Calculated properties

r²SCAN+rVV10 predicts that C$_{11}$H$_{22}$N$_{2}$S$_{4}$ (P2$_{1}$, monoclinic) has a mean C Bader volume of 8.9 Å3, a mean H Bader volume of 6.4 Å3, a mean N Bader volume of 10.6 Å3 and a mean S Bader volume of 28.0 Å3.

r²SCAN+U predicts that AlNiO$_{6}$Y$_{2}$ (P2$_{1}$/c, monoclinic) has a mean Y Bader volume of 11.7 Å3, a mean Ni Bader volume of 7.4 Å3, a mean Al Bader volume of 3.1 Å3 and a mean O Bader volume of 11.8 Å3.

r2SCAN meta-GGA gives LaSSeY (R3m, rhombohedral) a mean La Bader volume of 23.4 Å3, a mean Y Bader volume of 15.8 Å3, a mean Se Bader volume of 32.2 Å3 and a mean S Bader volume of 27.4 Å3.

r2SCAN meta-GGA gives Ba$_{3}$S$_{7}$Ti$_{2}$ (I4/mmm, tetragonal) a mean Ba Bader volume of 26.2 Å3, a mean Ti Bader volume of 8.8 Å3 and a mean S Bader volume of 27.9 Å3.